First-principles data

Calculations on Al(OH)$_{3}$ (P1, no. 1) with r2SCAN+rVV10 yield a formation energy of -1.91 eV per atom. Measurements on Al2O3(H2O)3 (β-Al2O3·3H2O, P21/c) find a formation enthalpy of -609.4 kcal/mol (298 K).

With r2SCAN+rVV10, we obtain for Ge$_{2}$SiO$_{6}$ (Pmc2$_{1}$, no. 26) a formation energy of -2.16 eV per atom.

With r2SCAN+rVV10, we obtain for CdV2SBr4 (P-3m1) a formation energy of -1.16 eV per atom.

Calculations on BiHC2O6 (C2) with hybrid DFT (HSE06) yield a formation energy of -1.22 eV per atom.

Calculations on MnTe (P4/nmm, no. 129) with hybrid DFT (HSE06) yield a formation energy of -0.73 eV per atom. Experimentally, MnTe (NiAs type, P63/mmc) has a formation enthalpy of -111.3 kJ/mol.

Calculations on ThCrAsO (P4/nmm) with DFT (r2SCAN) yield a formation energy of -2.12 eV per atom.

Calculations on LuYBr$_{6}$ (Amm2, no. 38) with r2SCAN+rVV10 yield a formation energy of -2.07 eV per atom.

Calculations on Li$_{2}$CuFeO$_{4}$ (P2$_{1}$/m, no. 11) with r2SCAN+U yield a formation energy of -1.61 eV per atom.

With r2SCAN+rVV10, we obtain for CsCrP (P2$_{1}$/m, no. 11) a formation energy of -0.40 eV per atom.

Calculations on Na$_{2}$Mn$_{2}$O(AsO$_{4}$)$_{2}$ (Cm, no. 8) with r2SCAN+U yield a formation energy of -1.73 eV per atom.

With r2SCAN+rVV10, we obtain for Cs2NaCuCl6 (Fm-3m) a formation energy of -1.66 eV per atom.

Calculations on InSn$_{2}$Br$_{5}$ (I4/mcm, no. 140) with r2SCAN+rVV10 yield a formation energy of -0.81 eV per atom.

Calculations on α-CrO(OH) (R3m, no. 160) with r2SCAN+U yield a formation energy of -1.91 eV per atom. In the lab, Cr2O3(H2O) (phase not stated) shows a formation enthalpy of -358 kcal/mol (298 K).

Calculations on Rb3KNa2P2 (P-4m2) with r2SCAN+rVV10 yield a formation energy of -0.34 eV per atom.

With DFT (r2SCAN), we obtain for cubic CdIn$_{2}$S$_{4}$ a formation energy of -0.81 eV per atom.

Calculations on CaBi$_{2}$ (I4$_{1}$/amd, no. 141) with DFT (r2SCAN) yield a formation energy of -0.59 eV per atom.

With DFT (r2SCAN), we obtain for Hf$_{4}$CuSi$_{2}$ (Cmmm, no. 65) a formation energy of -0.46 eV per atom.

With DFT-PBE, we obtain for Gd$_{2}$CoAlO$_{6}$ (P2$_{1}$/c, no. 14) a formation energy of -2.73 eV per atom.

With r2SCAN+rVV10, we obtain for Cs2TaBr6 (Fm-3m) a formation energy of -1.57 eV per atom.

Calculations on KLiTiF$_{6}$ (P4/nmm, no. 129) with r2SCAN+U yield a formation energy of -3.49 eV per atom.

Calculations on LiV2O5 (P4/nmm) with r2SCAN+U yield a formation energy of -2.40 eV per atom.

Calculations on GdRh$_{2}$Pb (Fm-3m, no. 225) with DFT (r2SCAN) yield a formation energy of -0.55 eV per atom.

With DFT-PBE, we obtain for Zr$_{6}$B$_{2}$S$_{7}$ (P-31m, no. 162) a formation energy of -1.29 eV per atom.

Calculations on wurtzite-stannite Cu$_{2}$ZnGeTe$_{4}$ with DFT (r2SCAN) yield a formation energy of -0.22 eV per atom.